Calculated properties

HSE06 predicts that C on O's site with added H near the interface of amorphous SiO2 on amorphous InGaZnO4 (model 2) (3.7 Å into the amorphous InGaZnO4 from interface 1) (remark: one site in one model; one charge is only metastable; the glass itself may hold the carrier; includes a wider rearrangement of the stack; this method missed its lab check) has a trap energy E<sub>T</sub> − E<sub>V</sub> for the +1/0 transition, with respect to the a-InGaZnO<sub>4</sub> valence band of 2.77 eV. HSE06 predicts that C_O-H complex near the a-Al<sub>2</sub>O<sub>3</sub>/a-InGaZnO<sub>4</sub> interface (in the amorphous InGaZnO<sub>4</sub>, 2.8 Å away from interface 1) (remark: one site in one model; one charge is only metastable; the glass itself may hold the carrier; the passivant doesn't stay bonded at the defect; includes a wider rearrangement of the stack; an unsure charge correction; its depth differs with its charge; this method missed its lab check) has a trap energy E<sub>T</sub> − E<sub>V</sub> for the +7/+5 transition, with respect to the a-InGaZnO<sub>4</sub> valence band of 2.93 eV, a trap energy E<sub>T</sub> − E<sub>V</sub> for the +7/+3 transition, with respect to the a-InGaZnO<sub>4</sub> valence band of 2.83 eV and a trap energy E<sub>T</sub> − E<sub>V</sub> for the +5/+4 transition, with respect to the a-InGaZnO<sub>4</sub> valence band of 3.58 eV.